We ran r²SCAN+rVV10 on the band of the bend of OH bonded to Si (the highest in wavenumber of 3 such; one mode per cell) at the reacting site before the step O-H* + Hf(NEtMe)4 → O-Hf(NEtMe)3* + HNEtMe on a-SiO2 terminated by OH at an areal density of 4.1 nm⁻² (cell area 1.5 nm²) (remark: not checked against measurements; one small patch, and a learned potential made the glass) and found that its infrared intensity per cell for polarization perpendicular to the surface is 29 km/mol.